| Formula | Case | Theory | Remark | Result |
|---|---|---|---|---|
| baddeleyite-type HfO2 | Gd_Hf | r2SCAN | - | non-4f unpaired-electron count for net charge +1 0.0; non-4f unpaired-electron count for net charge 0 1; non-4f unpaired-electron count for net charge -1 0.0 |
| orthorhombic ZrPbO3 | Er_Zr | r2SCAN | - | non-4f unpaired-electron count for net charge 0 1; non-4f unpaired-electron count for net charge -1 0.0 |
| beta-SiC | Gd_C | r2SCAN | a lower state may be missing; the spin is unsure | non-4f unpaired-electron count for net charge 0 1 |